1. TlAcO3 (P21/m), (001) surface: DFT-r2SCAN surface energy σ 0.68 J/m²